Crystal & Symmetry & Theory & Bulk modulus [GPa] \\
\hline
Zr6CuAg & I4/mmm & r²SCAN & 105 \\